Calculated properties

When an O atom (neighbours Zn at 1.95 Å (which has 4 O), In at 2.10 Å (5 O), In at 2.20 Å (6 O); H at 2.30 Å; 2.3 Å from the defect) at interstitial H (charge 0; as H on metal; nearest metals Zn at 1.8 Å, Zn at 2.0 Å, In at 2.3 Å, Ga at 2.7 Å and Ga at 3.1 Å) in amorphous InGaZnO4 (cooled at 270 K/ps) is calculated with LAK on r2SCAN geometries (remark: a learned potential made the glass; this form is never the stable one in HSE06), the s-projected atomic spin population (PAW sphere) is 0.006 electrons and the p-electron spin moment of the atom within its PAW sphere is 0.198 electrons.